Computed values

Within r2SCAN meta-GGA, the (001) surface of Ta11Al4 [P42/mnm] is found to have a work function Φ of 3.95 eV. Within r2SCAN meta-GGA, intermetallic Fe₂Ir (103) [No. 139] (slab: large) is found to have a r²SCAN ΔE_ads(N) of -0.84 eV, a r²SCAN ΔE_ads(O) of -0.84 eV and a r²SCAN adsorption energy difference ΔE_N* − ΔE_O* of 0.006 eV. Within r2SCAN meta-GGA, Ca₂Rh₁₂Si₇ (calcium rhodium silicide) [No. 174] is found to have a spin polarization of the current (negative for minority spin) of 0.00 %, a smallest principal plasma frequency of 1.77 eV, a largest principal value of the plasma frequency tensor of 2.30 eV, a ρλ product of 30.8 10⁻¹⁶ Ω m², a (ρλ)_min (best transport axis) of 19.8 10⁻¹⁶ Ω m² and a worst-axis ρλ product of 42.6 10⁻¹⁶ Ω m². intermetallic Pt₂ZnAl (331) [No. 225] was studied in r2SCAN meta-GGA, where its work function Φ equals 4.78 eV.